Calculated properties

The (11-20) surface plane of ScTaC2 [R-3m, rhombohedral] (film thickness 6.3 Å) was studied in PBE (remark: doubtful), where its density of states within about 0.2 eV of the Fermi level equals 0.188 states/eV per atom.
Within LDA, TiSnS2Se2 [Pm, monoclinic] is found to have a density of states within about 0.2 eV of the Fermi level of 0.281 states/eV per atom.
A thin (100)-oriented layer of Tl2PbSnTe4 (approximately 7 Å in thickness, {0001}-oriented with respect to the parent hexagonal axes) was studied in PBE, where its density of states within about 0.2 eV of the Fermi level equals 0.698 states/eV per atom.
rock-salt HfN [Fm-3m, cubic] was studied in r2SCAN, where its density of states within about 0.2 eV of the Fermi level equals 0.300 states/eV per atom and its mean Fermi velocity equals 11.03 10⁵ m/s.